Task: estimate the rev-vdW-DF2 on r²SCAN+rVV10 geometries result for one H2 molecule in a-TiO2 (most stable location in one simulation box, center-to-nearest-atom distance in undisturbed glass: 2.57 Å, shortest contact: H···O 2.33 Å) (remark: not checked against measurements; a learned potential made the glass).
Answer: solution energy (from the free gas, negative if bound) 0.03 eV